bare Ta(110) surface, surface Ta atom (bonded to 10 Ta, and to B of the adsorbate; level with the adsorbate-free surface's top heavy atom) beside the adsorbed product of the step BCl3 → BCl2* + Cl*, coverage 0.81 per nm² | RPBE ΔSCF on r²SCAN+rVV10 geometries (remark: its lab check passed, but had no case like this; the product may have lower forms) | Ta 4f7/2 core-level binding energy (CLBE, Fermi-level reference, aligned to one measured peak) 21.93 eV | EB(Ta 4f7/2) − EB(substrate Ta 4f7/2) 0.36 eV